delafossite CuAlO2 [R-3m], (01-12) surface, ending in O over CuAl, from the bulk band edges by DFT (r2SCAN) => electron affinity (EA) 2.78 eV